DFT results

formula; system; method; remark; E_seg,min (from a bulk Mo substitutional site, negative if bound) [eV]
Ga at the Σ3 (110) twist grain boundary in bcc Mo; one solute atom per 0.84 nm²; RPBE; the same calculation in r2SCAN missed its lab check; -0.10